Simulation summary

formula, symmetry, theory, remark, result
LaCaAuAg, F-43m, HISS, without LO-TO splitting, highest optical phonon frequency at Γ 172 1/cm
Ba2CdIn2O6, C2/m, r2SCAN, -, mean atomic volume 17.6 Å^3/atom
Ti2CoAl2, P-1, LDA, -, DOS within ~0.4 eV of E_F 0.961 states/eV per atom
CoMn, Pm-3m, HSE12, doubtful; without LO-TO splitting, highest optical phonon frequency at Γ 243 1/cm